DFT results

Compound, Space group, Case, Theory, Remark, Result
SrVF6, R-3m, spins alternating (10-10) planes, r2SCAN meta-GGA, doubtful: it includes the strain energy of another functional's geometry, energy relative to the ferromagnetic start -13.19 meV per V atom
PbGe2Cl6, C2/m, -, optB88-vdW, -, mean electron effective mass 0.52 m_e
Y3PdNiCuSi3, P-6, -, r2SCAN meta-GGA, -, volume 18 Å³/atom
CaGaAlSe2TeS, P1, -, DFT (PBEsol), -, density 4.106 g/cm³; mean distance to the nearest neighbour 2.436 Å; lattice constant a 6.196 Å; lattice constant b 9.512 Å; lattice constant c 10.60 Å; mean distance from the Ca site to its 4 nearest neighbours 2.986 Å
C14H4Cl6N4, P-1, -, rVV10, -, calculated band gap 1.9 eV
FrLiHgS2, I-4m2, on the lattice of FrLiHgSe2, r2SCAN0, -, onset of strong absorption (10 per μm) 3.418 eV; reflectance at 589 nm 14.63 %; refractive index at 589 nm 2.239; extinction coefficient at 589 nm 0.000; refractive index at 193 nm 2.237; extinction coefficient at 193 nm 0.674
Sr3Al2O6, R-3c, -, DFT (PBEsol), doubtful, hole mass (harmonic mean over directions) 2.361 m_e
NaHS, P21/m, -, DFT (PBEsol), -, mean distance from the S site to its first shell of neighbours 1.364 Å
Na4SeO5, I4, on the lattice of Na4TeO5, HSE06 hybrid DFT, -, calculated smallest direct gap 3.475 eV
Rb2MoWCl12, R-3m, +1.5% biaxial strain in the (0001) plane, r2SCAN meta-GGA, -, lattice constant a 9.678 Å; lattice constant c 17.13 Å; density 3.141 g/cm³; mean distance to the nearest neighbour 2.471 Å; shortest distance from Cl to its first shell of neighbours 2.316 Å; longest distance from Cl to its first shell of neighbours 2.357 Å
ZrZnPbAl, Pmmm, -, DFT (PBEsol), -, density of states within about 0.2 eV of the Fermi level 0.458 states/eV per atom; shear modulus (Hill average) 35.74 GPa; Young's modulus (Hill average) 94.63 GPa; Poisson's ratio (Hill average) 0.324; longitudinal speed of sound in a polycrystal 4.034 km/s; transverse speed of sound in a polycrystal 2.060 km/s
NaInAs, P1, on the lattice of NaInSb, DFT (PBEsol), -, mean distance to the nearest neighbour 2.894 Å; mean distance from the As site to its first shell of neighbours 3.131 Å
Sc4GaC2Sb, P-6m2, -, r2SCAN meta-GGA, -, volume 18 Å³/atom
V8Pt, I4/mmm, -, r2SCAN+rVV10, -, density of states within about 0.2 eV of the Fermi level 0.997 states/eV per atom
SbGaO3, Pnma, -, DFT (PBEsol), -, mean electron effective mass 1.18 m_e
Cs2PtTe2, Immm, -, DFT (PBEsol), -, mean electron effective mass 0.58 m_e